formula  system  method  remark  result
gaseous MgCp(NCO)  name: (cyclopentadienyl)(isocyanato)magnesium  ωB97M-V//ωB97X-D3(BJ)  not checked against measurements  vertical ionization energy 9.34 eV; adiabatic ionization energy 8.88 eV; adiabatic electron affinity 0.28 eV; anion vertical detachment energy 1.12 eV
gaseous CH2tBu  name: neopentyl radical  r2SCAN-D4//ωB97X-D3(BJ)  not checked against measurements  vertical ionization energy 8.29 eV; adiabatic ionization energy (the cation is rearranged) 6.47 eV; anion vertical detachment energy 0.37 eV
gaseous Nb(O)Me3  name: trimethyloxoniobium  B2GP-PLYP-D3(BJ)//ωB97X-D3(BJ)  not checked against measurements  vertical ionization energy 9.95 eV; adiabatic ionization energy 9.17 eV; vertical electron affinity -0.12 eV; adiabatic electron affinity 0.54 eV; anion vertical detachment energy 0.98 eV
gaseous RuCl4  name: ruthenium tetrachloride  r2SCAN-D4//ωB97X-D3(BJ)  not checked against measurements; a ground state's spin is unsure  vertical ionization energy 9.20 eV; adiabatic ionization energy 9.21 eV; vertical electron affinity 2.71 eV; adiabatic electron affinity 4.01 eV